Zr4TlC2 [No. 63], (130) surface plane; DFT-r2SCAN; surface energy 1.57 J/m2
K2Sn2O3 [No. 199]; DFT-HSE06; computed least direct gap 1.79 eV; computed band gap with spin-orbit coupling 1.65 eV
Tb2Rh4Ga3 [No. 64]; a learned potential, quasi-harmonic to first order, on a structure that the potential relaxed and DFT didn't; thermal expansion along c at 300 K by a learned potential 3.8 10⁻⁶/K
Cu3Au-type Zr3In; DFT-r2SCAN; density 7.25 g/cm³; energy above competing phases -43 meV/atom; cohesive energy 5.17 eV/atom; states at Fermi level 0.70 per eV per atom
Pu2C3-type lanthanum sesquicarbide; DFT-r2SCAN; ratio of the second-greatest to the greatest of the three principal plasma energies 1; share of sunlight that a flat surface absorbs 47 %; transmittance of daylight through a film 10 nm thick 52 %; plasmonic quality −ε1/ε2 at 633 nm 0.43; reflectance at 633 nm 45 %; contrast of the reflectance between polarisations at 633 nm 0 points
AlGeTe3 [No. 148]; r²SCAN+D4; density 5.38 g/cm³; energy above competing phases -5 meV/atom
Sb4(P2Se6)3 [No. 14]; r²SCAN+rVV10; bulk modulus 22 GPa
protactinium diphosphide [No. 129], (001) surface plane; r²SCAN+rVV10; work function 4.78 eV
Ga2GeTe [No. 122], (102) surface plane; DFT-r2SCAN; surface energy 0.63 J/m2
strontium magnesium fluoride [No. 36]; r²SCAN+rVV10; static permittivity 9.9
Zr6RhBi2 [No. 189]; DFT-r2SCAN; energy of formation -0.52 eV/atom
Mg11Mn2O13 [Immm]; Boltzmann equation in r²SCAN+U; mean width of the phonons, as a share of their frequency, at 300 K by the Boltzmann equation in r2SCAN+U 1.11 %
Y4ZnTe3 [Cmcm]; r²SCAN+rVV10; volume 27.6 Å³/atom
cadmium hypophosphite [No. 15]; r²SCAN+D4 (remark: without LO-TO splitting); top optical phonon 2452 cm-1
rock-salt zirconium nitride [No. 225]; isotropic Eliashberg theory in PBEsol; superconducting temperature by isotropic Eliashberg theory 8.4 K; vs expt.: superconducting temperature = 9.45 K
AgGa5S8 [No. 111]; an optimally tuned hybrid (PBE-based, with a spin-orbit correction); computed excess of the least direct gap over the band gap, by the optimally tuned hybrid 0.26 eV
Y2ZnTe [No. 63]; DFT-r2SCAN; density 5.78 g/cm³; energy above competing phases 22 meV/atom; cohesive energy 3.97 eV/atom; states at Fermi level 0.63 per eV per atom
MgBe2As2 [No. 164]; r²SCANh; electronic permittivity 9.09; lowest optical vibration at Γ 105 cm⁻¹; highest vibration at Γ, with the longitudinal shift 509 cm⁻¹
KYO2 [No. 166]; DFT-r2SCAN; density 4.15 g/cm³; energy above competing phases -141 meV/atom; cohesive energy 5.68 eV/atom
LaGeS3 [No. 14]; r²SCANh; volume 24.1 Å³/atom
CuHg2InSe4 [No. 121], temperature: 300, grain: 20; Boltzmann equation in r²SCAN+rVV10; mean width of the phonons, as a share of their frequency, at 300 K by the Boltzmann equation in r2SCAN 4.93 %; share of the lattice thermal conductivity that is tunnelling between modes at 300 K by the Boltzmann equation in r2SCAN 9.26 %
Ag2HgGeS4 [No. 121], (110) surface plane; DFT-r2SCAN; surface energy 0.38 J/m2
layered perovskite strontium orthotitanate; QSGW; least direct gap by QSGW 5.17 eV
perovskite Mn2CrSbO6; DFT-HSE06; free path beyond which half of the heat is carried at 300 K by the Boltzmann equation in HSE06 44.2 nm; share of the heat-carrying phonons' scattering that is by four-phonon collisions at 300 K by the Boltzmann equation in HSE06 23.5 %